First-principles data

r2SCAN + spin-orbit coupling run on CaNa6I8 (Fm-3m) finished: r2SCAN gap with the coupling = 4.30 eV
DFT-r2SCAN run on Ni4La3Ge4 (Immm) finished: reflectance (450 nm) = 41 %, reflectance (550 nm) = 43 %, reflectance (633 nm) = 45 %, reflectance (650 nm) = 46 %
r2SCAN+U run on cobaltkieserite (CoSO4·H2O) finished: quadrupole coupling size (H) = 0.223 MHz, highest NQR line (H) = 0.171 MHz, field gradient Vzz (S) = -1.25 ×10²¹ V/m², field gradient's asymmetry (S) = 0.98, quadrupole coupling size (S) = 2.10 MHz, highest NQR line (S) = 1.21 MHz
DFT-r2SCAN run on Ga2Rh3Ba (P6/mmm) finished: states at the Fermi level = 0.39 per eV per atom